Calculated properties

At the DFT-LDA level, Mo₅Ru₃Ni₂ [Cm, monoclinic] shows a density of electronic states g(E) within roughly 0.2 eV on either side of the Fermi level of 0.962 states/eV per atom.
According to rVV10, C6Br2N4S2 [P21/c] (at 6 GPa) has an orientationally averaged effective hole mass (harmonic average) of 1.716 m₀.
At the DFT (PBEsol) level, Mg₄ZnS₅ [R-3m, rhombohedral] shows a cell volume per atom of 17.0 A^3/atom.
At the r2SCAN meta-GGA level, Sc₂AuAl [P4/mmm, tetragonal] shows a D_calc of 6.668 g/cm3, a mean nearest-neighbour (NN) spacing of 2.925 Å, an a-axis lattice constant of 3.357 Å, a c-axis length of 6.937 Å and an average of the 14 shortest interatomic distances from the Al site of 3.151 Å.
According to r2SCAN meta-GGA, Bi₂WO₆ (BWO) [C2/m, monoclinic] ([010] axis strained uniaxially by -1.5%) has a calculated Eg^dir of 2.591 eV.
At the CHGNet 0.3.0 (machine-learned potential) level, Li2SrGeSe4 [I-42m] (at 1.5 GPa) shows a cell volume per atom of 23.1 A^3/atom.
At the revTPSS level, La₂ScAlSe₆ [Fm-3m, cubic] shows an orientationally averaged effective hole mass (harmonic average) of 0.396 m₀.
According to DFT (PBEsol), Mg₂PtSn [Cmc2₁, orthorhombic] has a density of electronic states g(E) within roughly 0.2 eV on either side of the Fermi level of 0.350 states/eV per atom.
According to HSE06 hybrid DFT, L12 TaCo₃ ([111] axis strained uniaxially by +3%) has a calculated energy band gap of 0.00 eV.
At the r2SCAN meta-GGA level, alpha-Sr₂VO₄ (+1.5% (001) biaxial strain, out-of-plane dimension fixed) shows a total magnetic moment per atom of 0.14 μB per atom.
At the PET-OMAD-S (machine-learned potential) level, SrZn₃Ga [I4mm, tetragonal] shows a B0 of 55 GPa.
At the r2SCAN meta-GGA level, LaCu2Ga2 [P4/nmm] shows a ΔHf of -0.48 eV/atom.
According to HSEsol, Sr₃Au₂Sn₃Pb [P1, triclinic] (Cm configuration, 67% heteroatomic pairs) (remark: doubtful: it includes the strain energy of another functional's geometry) has a relative energy vs. the Cm ordering with 33% heteroatomic pairs of -9.832 meV/atom.
At the MEAM (force field) level, Co₈Pt [I4/mmm, tetragonal] (uniaxial ε_[110] = +1%, ε⊥ = 0) shows a strain energy of 1.029 meV/atom and a uniaxial stress (tension positive) of 2.786 GPa.
At the AM05 level, AlAgF₆ [R-3, rhombohedral] ([0001] axis strained uniaxially by -1%) shows a calculated energy band gap of 0.00 eV.
According to HSE06 hybrid DFT, Ga3Al2As5 [I-4m2] (+1.5% uniaxial strain along [100]) (remark: doubtful: the k-mesh, or the interpolation on it, may be too coarse) has a calculated energy band gap of 1.71 eV. In the lab, Al0.40Ga0.60As (alloy, F-43m) shows a band gap of 1.92 eV (film, 296 K, band-edge photoluminescence peak energy, composition by AES).
According to HSE06 hybrid DFT, α-quartz silicon dioxide [P3₂21, trigonal] (remark: doubtful: it includes the strain energy of another functional's geometry) has a ΔHf of -2.92 eV/atom. In experiments on it, the formation enthalpy is -910.94 kJ/mol (alpha, 298 K).
At the AM05 level, Hg₃CdS₄ [P-43m, cubic] shows a cell volume per atom of 25.8 A^3/atom.
According to HSE06+D3, ZrTi₃S₈ [R-3m, rhombohedral] has a cell volume per atom of 21.0 A^3/atom.
At the DFT-LDA level, BaSnHf2O6 [Fm-3m] shows a cell volume per atom of 13.7 A^3/atom.
At the r2SCAN+D3(BJ)-ATM level, Mg₂Pt₂ZnIn [P-4m2, tetragonal] shows a calculated energy band gap of 0.00 eV.
At the MACE-MPA-0 (machine-learned potential) level, Sb3InTe6 [R-3m] (R-3m order with 0% unlike pairs) (remark: doubtful: it includes the strain energy of another functional's geometry) shows a relative energy vs. R3m ordering of 1.044 meV/atom.
At the r2SCAN meta-GGA level, Ba₂ZnSeO₆ [Fm-3m, cubic] shows an a-axis lattice constant of 7.979 Å, a D_calc of 6.734 g/cm3, a mean nearest-neighbour (NN) spacing of 2.068 Å, a minimum first-shell distance around O of 1.840 Å and a maximum first-shell bond length around oxygen of 1.840 Å.
According to r2SCAN meta-GGA, CaBi2O6 [P-31m] (+0.5% biaxial strain in the (10-10) plane) has a me* of 0.37 m₀.
At the DFT (PBEsol) level, Zr₂Ni₃Cu₃ [R32, rhombohedral] shows a ΔHf of -0.32 eV/atom.
According to r2SCAN+D3(BJ), C₂₈H₂₂O₂S₄ [P2₁/c, monoclinic] (at p = 4 GPa) has a maximum first-shell bond length around carbon of 1.432 Å and a volumetric strain of -15.98 %.
At the HSE06 hybrid DFT level, Nb₂Ge [I4/mcm, tetragonal] shows a cell volume per atom of 16.8 A^3/atom.
At the HSE06 hybrid DFT level, PbZnTe2 [P4/mmm] shows a density of electronic states g(E) within roughly 0.2 eV on either side of the Fermi level of 0.253 states/eV per atom.
At the PET-MAD-S 1.6 (machine-learned potential) level, RuCu₃Al₃ [R3m, rhombohedral] (uniaxial ε_[11-20] = +2%, ε⊥ = 0) shows a strain energy of 2.887 meV/atom and a uniaxial stress (tension positive) of 3.394 GPa.
At the DFT-LDA level, Co3Ir2Si5 [P4/mmm] shows a density of electronic states g(E) within roughly 0.2 eV on either side of the Fermi level of 0.718 states/eV per atom, a spin polarization near the Fermi level of -14.18 % and a maximum site-projected spin moment of 0.181 μB.
At the HSE06 hybrid DFT level, Lu₃O [P6₃/mcm, hexagonal] shows a cell volume per atom of 22.1 A^3/atom.
According to AM05, Al₃B₃Sb₄As₂ [P3m1, trigonal] (-2.4% isotropic strain within the (0001) plane) has a density of electronic states g(E) within roughly 0.4 eV on either side of the Fermi level of 0.181 states/eV per atom, a strain energy of 7.419 meV/atom and an average in-plane stress (tensile positive) of -2.605 GPa.